Hf0.5Zr0.5O2:Y (6.25 cat%) in the monoclinic P21/c phase with compensating V_O on 1.56% of sites, epitaxially strained to the (111) plane of the polar phase at +1% biaxial strain, in its own lowest-energy orientation, single Hf15Zr15Y2O63 SQS by r2SCAN+rVV10 (remark: not checked against measurements; the monoclinic phase is strongly distorted) => energy above the polar Pca2_1 film 55.9 meV per formula unit
Pca2_1 ZrO2 (100) slab in vacuum (4 cation layers), c as the polar axis, unpassivated by HSE06 on r2SCAN+rVV10 geometries (remark: not checked against measurements; it may have no barrier to the lower form; only metastable; the k-mesh can miss a band edge) => ionisation energy I measured to the upper of the slab's two vacuum levels 8.13 eV, lower of the two faces' vacuum levels minus the valence band edge energy 7.75 eV, χ (face with higher E_vac) 3.57 eV, E_vac − E_CBM on the side where the vacuum level is lower 3.18 eV, calculated band gap (counting any surface states) 4.6 eV
I substituting for one Co atom in the top layer of Co/Si-terminated CoSi2(110), I shifts off the site during geometry optimization by rev-vdW-DF2 => vertical position of I above the clean surface's outermost atoms 1.85 Å, off-site displacement of I 2.38 Å, closest iodine–silicon contact distance 2.66 Å, Bader charge of the iodine atom -0.34 e, largest shift in a host atom's position 0.44 Å
bare RuAl(110) surface, O atom (bonded to C, and to Al and Ru of the surface) of intact adsorbed HCHO, surface coverage 1.00 nm⁻² by r2SCAN+rVV10 => oxygen–carbon bond length 1.37 Å, O–Al(surf) bond length 1.89 Å, O–Ru(surf) bond length 2.24 Å, height above the topmost non-hydrogen atom of the adsorbate-free surface 1.6 Å
Pca2₁ Hf0.5Zr0.5O2 with 6.25% Sc on cation sites, compensated by vacancies on 1.56% of O sites, epitaxially strained to the (001) plane of the polar phase at -3% biaxial strain, in its own lowest-energy orientation, single Hf15Zr15Sc2O63 SQS by LDA (remark: not checked against measurements) => energy above the polar Pca2_1 film -63.0 meV per formula unit
Ru(0001), with a quarter layer of O in hcp hollows (2×2), C atom (in C6H14NSi; bonded to 3 H and C; one of 4 alike) of reacted SiH3(NiPr2) (split into C6H14NSi (on O and Ru) and 3 × H (on Ru)), coverage 0.99 per nm² by PBEsol ΔSCF on r2SCAN+rVV10 geometries (remark: not checked against measurements; other products may be lower; the hole is probably overscreened in this small cell) => C 1s CLS (reference: C bonded to 3 H and C in SiH3(NiPr2) gas, adsorbate-free surface WF added) -0.47 eV
F transfer from adsorbed PF2 to the Ni/Si-terminated NiSi(010) surface (unit cell with b < a < c) to give PF* and F* by optB88-vdW//rev-vdW-DF2 (remark: the same calculation in rev-vdW-DF2 missed its lab check) => Ea from the adsorbed reactant 0.19 eV
a free-standing (111) film of 4 cation layers cut from monoclinic (P21/c) HfO2, bare by r2SCAN+rVV10 (remark: not checked against measurements) => average nearest-neighbour bond length in cation plane 1 counted inwards from the surface (mean of upper and lower faces) 2.101 Å, average nearest-neighbour bond length in cation plane 2 counted inwards from the surface (mean of upper and lower faces) 2.121 Å
gaseous SeBr2, name: selenium dibromide by B2GP-PLYP-D3(BJ)//ωB97X-D3(BJ) (remark: not checked against measurements) => VIE 8.94 eV, adiabatic ionisation energy 8.89 eV, EA_v 1.09 eV, electron affinity (adiabatic) 2.50 eV, vertical electron detachment energy of the anion 3.61 eV
β-Si3N4(0001) slab with 6.0 NH2 and 6.0 NH surface sites per nm², reaction N-SiH2I* + NH2 → N-SiHI* + NH3 (hydrogen abstraction by a radical; following N-H* + SiH2I2 → N-SiH2I* + HI; the grafted Si is bonded to one NH of the surface), periodic cell with a 1.50 nm² cross section by HSE06-D3(BJ)//r2SCAN+rVV10 with a ωB97M-V cluster correction (remark: not checked against measurements) => energy of the separated products relative to the separated reactants -0.90 eV, net energy change for adsorption plus surface reaction, starting from separated reactants and excluding product desorption -1.21 eV, desorption energy of the gas-phase product 0.31 eV
clean Mo(110), reaction Si(OH)(OtBu)3 → C12H27O4Si* + H* (by O-H scission; Si(OH)(OtBu)3 = tris(tert-butoxy)(hydroxy)silane), A = 1.12 nm², P = 10 Pa by transition-state theory on r2SCAN+rVV10 (remark: this method missed its lab check on sticking probabilities; crowded by its periodic images; the adsorbed molecule has a nearly broken bond; with estimated vibrations) => log10 of the net rate per site in s⁻¹ at 150 °C, ignoring competing reactions 4.2, log10 of the net rate per site in s⁻¹ at 250 °C, ignoring competing reactions 4.2, log10 of the net rate per site in s⁻¹ at 350 °C, ignoring competing reactions 4.1, log10 of the net rate per site in s⁻¹ at 450 °C, ignoring competing reactions 4.1
aqueous cleavage of the B-O bond of B(OH)2-OSi(OH)3 (a cluster model of borosilicate glass) by water (helped by H2PO4⁻), extra explicit waters: 3, etchant: 1 M, mechanism: associative by LC-ωPBE-D3(BJ)/SMD//B3LYP-D4 (remark: this method missed its lab check; the change with temperature is unreliable) => log10 k (Eyring, per bond, k in s⁻¹, 80 °C, 1 M etchant) 7.2, log10 k (Eyring, per bond, k in s⁻¹, 160 °C, 1 M etchant) 6.2